Calculated properties

| Crystal | Space group | Case | Functional | Remark | Result |
|---|---|---|---|---|---|
| CaHfNb2O8 | I-4m2 | - | DFT (PBEsol) | - | hole effective mass (harmonic mean over directions) 1.563 m0; median photon energy of the optical transitions 7.698 eV |
| La3Ni2Sn7 | Cmmm | - | DFT (r2SCAN) | doubtful: it includes the strain energy of another functional's geometry | heat of formation -0.66 eV atom⁻¹ |
| Ba2Ag4In3Ga | P-4m2 | ε_[110] = -0.5%, uniaxial | MACE-MPA-0 (machine-learned potential) | - | strain energy 0.049 meV atom⁻¹; tension-positive uniaxial stress -0.113 GPa |
| MnNiSi4 | P4/mmm | - | DFT (PBEsol) | doubtful | density of states within about 0.2 eV of the Fermi energy 0.496 states/eV per atom |
| TeAs2 | P-3m1 | ε_[1-100] = +0.75%, uniaxial | MACE-MPA-0+D3(BJ) (machine-learned potential) | - | strain energy 0.217 meV atom⁻¹; tension-positive uniaxial stress 0.380 GPa |
| ordered ZnS0.6Se0.4 | R3m | ε_[0001] = -1.5%, uniaxial | MACE-MPA-0+D3(BJ) (machine-learned potential) | - | volume per atom 20.6 Å³ per atom |
| AgCu | P4/mmm | ε_[110] = -1.5%, uniaxial | OFR2 | - | density of states within about 0.2 eV of the Fermi energy 0.282 states/eV per atom; average vF 10.07 10⁵ m/s; strain energy 0.752 meV atom⁻¹; tension-positive uniaxial stress -1.004 GPa |
| Ca2ScTaO6 | P4/mmm | - | DFT (PBEsol) | - | computed direct band gap 1.930 eV |
| BaLaN | P4/nmm | - | SG4 | - | volume per atom 30.3 Å³ per atom |
| C6H8F4Hg2N2 | P-1 | - | r2SCAN+D3(BJ) | - | volume per atom 9.8 Å³ per atom |
| In7P5As2 | I-4m2 | +4.5% biaxial strain in the (100) plane | PET-OMAD-S (machine-learned potential) | - | strain energy 37.19 meV atom⁻¹; half-trace of the in-plane stress tensor (compression negative) 4.798 GPa |
| Ba4NiTaO8 | Cmmm | - | DFT (PBEsol) | - | volume per atom 15.1 Å³ per atom |